Simulation summary

* iron gallium silicide Fe$_5$Ga$_2$Si (I4/mmm), under biaxial strain of -1.5% in the (001) plane: PBEsol+DMFT largest lasting magnetic moment of any d shell in the paramagnetic regime 2.079 μB, largest equal-time local magnetic moment of any d shell 2.435 μB
* IrNiAg$_3$Ru$_2$ intermetallic (Cm): PBEsol+DMFT largest lasting magnetic moment of any d shell in the paramagnetic regime 0.662 μB, largest equal-time local magnetic moment of any d shell 1.682 μB, quasi-particle mass in units of the bare band mass 1.584
* Zr$_3$Ru$_3$Si$_2$Ge (P$\bar{6}$2m), P$\bar{6}$2m ordered phase, 50% dissimilar pairs: PBEsol+DMFT largest lasting magnetic moment of any d shell in the paramagnetic regime 0.101 μB, largest equal-time local magnetic moment of any d shell 1.490 μB, quasi-particle mass in units of the bare band mass 1.086
* ordered Mg$_{0.5}$Cd$_{0.5}$Zn$_2$Rh$_4$Ge (I4/mmm): PBEsol+DMFT largest lasting magnetic moment of any d shell in the paramagnetic regime 0.048 μB, largest equal-time local magnetic moment of any d shell 1.093 μB, quasi-particle mass in units of the bare band mass 1.133